Simulation summary

CaRu₂As₂ in I4/mmm, no. 139
functional: LAK
density of states within about 0.4 eV of the Fermi level: 0.309 states/eV per atom